{"compound": "gas-phase dissociative ionization e⁻ + AlMeF2 → AlMeF + F⁺ + 2 e⁻", "method": "r2SCAN-D4//ωB97X-D3(BJ)", "remark": "not checked against measurements", "Eth (thermochemical, 0 K) [eV]": 24.19}
{"compound": "gas-phase dissociative electron attachment e⁻ + AlH3(NCMe) → AlH3⁻ + MeCN", "system": "NCMe: acetonitrile", "method": "PBE0-D3(BJ)//ωB97X-D3(BJ)", "remark": "not checked against measurements", "Eth (thermochemical, 0 K) [eV]": 0.43}
{"compound": "the gas-phase dissociative electron attachment e⁻ + AlHFCl → AlHCl + F⁻", "method": "PBE0-D3(BJ)//ωB97X-D3(BJ)", "remark": "not checked against measurements", "Eth (thermochemical, 0 K) [eV]": 3.23}
{"compound": "gas-phase dissociative electron attachment e⁻ + RhCp(OH2) → RhCp⁻ + H2O", "method": "ωB97M-V//ωB97X-D3(BJ)", "remark": "not checked against measurements", "Eth (thermochemical, 0 K) [eV]": 0.03}
{"compound": "gas-phase dissociative ionization e⁻ + Zr(SiMe3)Cl3 → ZrCl3⁺ + SiMe3 + 2 e⁻", "method": "r2SCAN-D4//ωB97X-D3(BJ)", "remark": "not checked against measurements", "Eth (thermochemical, 0 K) [eV]": 10.03}
{"compound": "gas-phase reaction e + SnH₂Cl → SnHCl⁺ + H + 2e with rearrangement of the fragment ion", "method": "ωB97M-V//ωB97X-D3(BJ)", "remark": "not checked against measurements", "Eth (thermochemical, 0 K) [eV]": 10.08}
{"compound": "production of SH⁻ plus Bi(SH)₂ by dissociative attachment of a free electron to vapor-phase Bi(SH)₃", "method": "r2SCAN-D4//ωB97X-D3(BJ)", "remark": "not checked against measurements", "Eth (thermochemical, 0 K) [eV]": 0.07}
{"compound": "ion-pair production in the gas phase (e + P₂H₄ → PH₂PH⁺ + H⁻ + e)", "system": "parent molecule: diphosphane", "method": "r2SCAN-D4//ωB97X-D3(BJ)", "remark": "not checked against measurements", "Eth (thermochemical, 0 K) [eV]": 10.52}
{"compound": "loss of Br⁻ from TaCl₃Br₂ on gas-phase electron attachment to leave neutral TaCl₃Br", "method": "PBE0-D3(BJ)//ωB97X-D3(BJ)", "remark": "not checked against measurements", "Eth (thermochemical, 0 K) [eV]": -0.31}
{"compound": "gas-phase ion-pair formation e⁻ + GeMe2Cl2 → GeMe2Cl⁺ + Cl⁻ + e⁻", "method": "r2SCAN-D4//ωB97X-D3(BJ)", "remark": "not checked against measurements", "Eth (thermochemical, 0 K) [eV]": 7.64}
{"compound": "production of OH⁻ plus SnCl(OH)₂ by dissociative attachment of a free electron to vapor-phase SnCl(OH)₃", "method": "PBE0-D3(BJ)//ωB97X-D3(BJ)", "remark": "not checked against measurements", "Eth (thermochemical, 0 K) [eV]": 1.94}
{"compound": "NH₂⁺ + ZrF + 2e⁻ fragmentation channel of gas-phase ZrF(NH₂) under electron impact", "method": "B2GP-PLYP-D3(BJ)//ωB97X-D3(BJ)", "remark": "not checked against measurements; a ground state's spin is unsure; spin-contaminated", "Eth (thermochemical, 0 K) [eV]": 15.38}
{"compound": "the gas-phase dissociative ionization e⁻ + GeF3Br → GeF2Br + F⁺ + 2 e⁻", "method": "B2GP-PLYP-D3(BJ)//ωB97X-D3(BJ)", "remark": "not checked against measurements", "Eth (thermochemical, 0 K) [eV]": 22.54}
{"compound": "gas-phase dissociative electron attachment e⁻ + Sb(vinyl)Cl2 → SbCl2⁻ + C2H3", "method": "B2GP-PLYP-D3(BJ)//ωB97X-D3(BJ)", "remark": "not checked against measurements; a ground state's spin is unsure", "Eth (thermochemical, 0 K) [eV]": 1.01}
{"compound": "the gas-phase dissociative ionization e⁻ + NiMe2 → NiMe⁺ + CH3 + 2 e⁻", "method": "CCSD(T)//ωB97X-D3(BJ)", "remark": "not checked against measurements; a ground state's spin is unsure", "Eth (thermochemical, 0 K) [eV]": 9.92}
{"compound": "gas-phase ion-pair formation e⁻ + SiH3(NMe2) → SiH3⁻ + NMe2⁺ + e⁻", "method": "B2GP-PLYP-D3(BJ)//ωB97X-D3(BJ)", "remark": "not checked against measurements; a ground state's spin is unsure; the ion is taken intact, though it has a lower isomer", "Eth (thermochemical, 0 K) [eV]": 11.36}
{"compound": "the gas-phase dissociative electron attachment e⁻ + TiHCl3 → TiCl3⁻ + H", "method": "B2GP-PLYP-D3(BJ)//ωB97X-D3(BJ)", "remark": "not checked against measurements", "Eth (thermochemical, 0 K) [eV]": 0.16}
{"compound": "gas-phase dissociative electron attachment e⁻ + ScCl2(OMe) → ScCl2 + OCH3⁻", "method": "CCSD(T)//ωB97X-D3(BJ)", "remark": "not checked against measurements", "Eth (thermochemical, 0 K) [eV]": 3.97}
{"compound": "gas-phase ion-pair formation e⁻ + Sn(OH)(acac) → Sn(acac)⁺ + OH⁻ + e⁻", "system": "acac: acetylacetonato", "method": "ωB97M-V//ωB97X-D3(BJ)", "remark": "not checked against measurements", "Eth (thermochemical, 0 K) [eV]": 7.98}
{"compound": "reaction TiOBr₂(g) + e⁻ → TiBr₂⁻(g) + O(g)", "method": "B2GP-PLYP-D3(BJ)//ωB97X-D3(BJ)", "remark": "not checked against measurements; a ground state's spin is unsure", "Eth (thermochemical, 0 K) [eV]": 5.49}
{"compound": "production of OH⁻ plus Pt(OH) by dissociative attachment of a free electron to vapor-phase Pt(OH)₂", "method": "CCSD(T)//ωB97X-D3(BJ)", "remark": "not checked against measurements; a ground state's spin is unsure", "Eth (thermochemical, 0 K) [eV]": 1.67}
{"compound": "gas-phase dissociative ionization e⁻ + SnMeI2 → SnMeI + I⁺ + 2 e⁻", "method": "r2SCAN-D4//ωB97X-D3(BJ)", "remark": "not checked against measurements", "Eth (thermochemical, 0 K) [eV]": 11.99}
{"compound": "the gas-phase ion-pair formation e⁻ + ZnCl(OPh) → ZnCl⁻ + OPh⁺ + e⁻", "method": "PBE0-D3(BJ)//ωB97X-D3(BJ)", "remark": "not checked against measurements", "Eth (thermochemical, 0 K) [eV]": 9.39}
{"compound": "gas-phase ion-pair formation e⁻ + As(NMe2)2 → As(NMe2)⁺ + NMe2⁻ + e⁻", "method": "B2GP-PLYP-D3(BJ)//ωB97X-D3(BJ)", "remark": "not checked against measurements; spin-contaminated", "Eth (thermochemical, 0 K) [eV]": 8.72}
{"compound": "gas-phase ion-pair formation e⁻ + Zr(OMe) → Zr⁺ + OCH3⁻ + e⁻", "method": "PBE0-D3(BJ)//ωB97X-D3(BJ)", "remark": "not checked against measurements; an atom's spin-orbit lowering may be too small", "Eth (thermochemical, 0 K) [eV]": 9.66}
{"compound": "the gas-phase dissociative ionization e⁻ + MoO2Cl2(NHMe2) → MoO2Cl2⁺ + HNMe2 + 2 e⁻", "method": "ωB97M-V//ωB97X-D3(BJ)", "remark": "not checked against measurements", "Eth (thermochemical, 0 K) [eV]": 12.60}
{"compound": "the gas-phase dissociative ionization e⁻ + AlCl3(NHMe2) → AlCl2(NHMe2)⁺ + Cl + 2 e⁻", "method": "CCSD(T)//ωB97X-D3(BJ)", "remark": "not checked against measurements", "Eth (thermochemical, 0 K) [eV]": 11.25}
{"compound": "the gas-phase dissociative electron attachment e⁻ + CH2FCH2 → CH2FCH⁻ (as loosely held pieces) + H", "system": "parent molecule: 2-fluoroethyl radical", "method": "CCSD(T)//ωB97X-D3(BJ)", "remark": "not checked against measurements", "Eth (thermochemical, 0 K) [eV]": 2.54}
{"compound": "gas-phase dissociative ionization e⁻ + InMe(NEt2) → InMe + NEt2⁺ (rearranged) + 2 e⁻", "method": "r2SCAN-D4//ωB97X-D3(BJ)", "remark": "not checked against measurements", "Eth (thermochemical, 0 K) [eV]": 6.31}
{"compound": "ion-pair production in the gas phase (e + InCl₃(OH₂) → InCl₂(OH₂)⁺ + Cl⁻ + e)", "method": "ωB97M-V//ωB97X-D3(BJ)", "remark": "not checked against measurements", "Eth (thermochemical, 0 K) [eV]": 7.52}
{"compound": "the gas-phase dissociative ionization e⁻ + C2F5CN → CF2CN + CF3⁺ + 2 e⁻", "system": "parent molecule: pentafluoropropionitrile", "method": "r2SCAN-D4//ωB97X-D3(BJ)", "Eth (thermochemical, 0 K) [eV]": 12.38}
{"compound": "ion-pair production in the gas phase (e + RhBr(CO) → Rh(CO)⁺ + Br⁻ + e)", "method": "r2SCAN-D4//ωB97X-D3(BJ)", "remark": "not checked against measurements", "Eth (thermochemical, 0 K) [eV]": 7.64}